When Ta2O5 [Cmmm] (+4.5% uniaxial strain along [001], other dimensions held) is calculated with DFT (LDA), the calculated bandgap is 1.80 eV. When unstrained Ta2O5 (phase not stated) is measured, the band gap is 4.0 eV (approximate). When SnSi3Ge4 [I-42m, no. 121] (sheared by +1.2% between the [001] and [110] axes) is calculated with SevenNet-0 (machine-learned potential) (remark: without LO-TO splitting), the highest Γ-point phonon frequency is 335 cm-1. When VWN2Se2 [P4/mmm, no. 123] ((001)-plane biaxial strain: +1.5%) is calculated with PBE+D3(BJ), the magnetization M is 0.20 μ_B/atom. We ran rigid-ion Morse (force field) on MgZnO2 [Cmmm] (started as Cmmm (form 1)) and found that its compression modulus is 121 GPa.